Calculated properties

[TASK] O vacancy near the interface of monoclinic ZrO₂ with its (001) face on amorphous SiO₂, interface 2 + 0.8 Å into m-ZrO₂, 2 zirconium neighbours (remark: one site in one model; the same calculation in HSE06 missed its lab check): transition level above valence band of monoclinic ZrO2 (+2/+1) = 3.39 eV, transition level above valence band of monoclinic ZrO2 (+1/0) = 3.93 eV, transition level above valence band of monoclinic ZrO2 (0/-1) = 4.65 eV